According to r²SCAN, Ag5F2Se (space group Cm, No. 8) has an E_form of -0.60 eV per atom. At the r²SCAN level, Cu5Ni2Rh (space group C2/m, No. 12) shows a Vzz at the Ni nucleus of -1.66 ×10²¹ V/m², an EFG asymmetry parameter η at the Ni site of 0.27, a Ni quadrupolar coupling constant CQ (absolute value) of 6.50 MHz, a highest ν_NQR(Ni) of 3.29 MHz, a Vzz at the Rh nucleus of -3.65 ×10²¹ V/m² and an EFG asymmetry parameter η at the Rh site of 0.19. As measured, PbErCuS3 (orthorhombic) has a density of 6.9 g/cm³ (X-ray density). At the r²SCAN level, PbErCuS3 (space group Cmcm) (remark: 4f levels left out) shows a distance to the convex hull of 0.0 meV atom⁻¹, a mass density of 6.93 g/cm^3 and a ΔEf with SOC of -1.270 eV per atom. According to r²SCAN, LaPd2ZnAl (space group I-4m2) has a Vzz at the Al nucleus of -1.23 ×10²¹ V/m², an EFG asymmetry parameter η at the Al site of 0.00, an Al quadrupolar coupling constant CQ (absolute value) of 4.35 MHz and a highest ν_NQR(Al) of 1.30 MHz. At the r²SCAN+U+rVV10 level, Br6TiV (space group P-31m, No. 162) shows a net spin moment of 0.00 Bohr magnetons per atom. At the r²SCAN+rVV10 level, C20H22N4O6S2 (space group P-1, No. 2) shows a N 2p electron count per atom (filled states) of 3.1, a centroid of the occupied N 2p PDOS (E_VBM = 0) of -4.41 eV, a S 3p electron count per atom (filled states) of 2.7 and a centroid of the occupied S 3p PDOS (E_VBM = 0) of -4.66 eV. According to r²SCAN, Ca6PdRh2 (space group Immm, No. 71) has a product of resistivity and electron mean free path along the least favourable axis of 33.6 ×10⁻¹⁶ Ω m² and a spin polarisation of the current of 10 %. According to r²SCAN, ScY2Zn6 (space group P6/mmm, No. 191) has a bulk modulus K of 77 GPa.